With r²SCAN, we obtain for the F$_{\mathrm{O}}$-Ba$_{\mathrm{Hf}}$ associate in baddeleyite-type HfO$_2$ (on the O site with 3 Hf neighbours at a mean 2.08 Å, net spin 1 μB at charge +2 and 0 μB at charge +1) (remark: one charge would lose its carrier to a band; the host also self-traps holes; from an extrapolated curve; such barriers missed their lab check, and real ones can be far lower) a classical capture barrier from the configuration-coordinate curves (hole capture at charge +1) of 0.30 eV and a Marcus capture barrier (hole capture at charge +1) of 0.32 eV. Calculations on the point defect Zr$_{\mathrm{i}}$ in monoclinic ZrO$_2$ (net spin 0 μB at charge +4 and 1 μB at charge +3) with HISS (remark: an unsure charge correction; the host also self-traps holes; such barriers missed their lab check, and real ones can be far lower) yield a classical capture barrier from the configuration-coordinate curves (hole capture at charge +3) of 2.19 eV and a Marcus capture barrier (hole capture at charge +3) of 1.86 eV. With r²SCAN, we obtain for the point defect N$_{\mathrm{O}}$ in hafnium zirconium oxide HfZrO$_4$ (Pc, #7) (on the O site with 2 Hf + 2 Zr neighbours at a mean 2.19 Å, net spin 1 μB at charge +4 and 0 μB at charge +3) (remark: it has rearranged away from the named sites; one charge is never the lowest (negative U); the host also self-traps holes; such barriers missed their lab check, and real ones can be far lower) a classical capture barrier from the configuration-coordinate curves (hole capture at charge +3) of 0.15 eV. Calculations on Hf on Al's site next to interstitial H in α-Al2O3 (R-3c) (net spin 1 μB at charge +1 and 0 μB at charge 0) with HSE (remark: one charge is never the lowest (negative U); such barriers missed their lab check, and real ones can be far lower) yield a classical capture barrier from the configuration-coordinate curves (electron capture at charge +1) of 1.63 eV, a Marcus capture barrier (electron capture at charge +1) of 1.48 eV, a classical capture barrier from the configuration-coordinate curves (hole capture at charge 0) of 0.38 eV and a Marcus capture barrier (hole capture at charge 0) of 0.29 eV.